First-principles data

## tetragonal SnHg3Se4 [I-42m]
WC results
lowest ω_opt(Γ) (< 0 if imaginary): 13.93 cm-1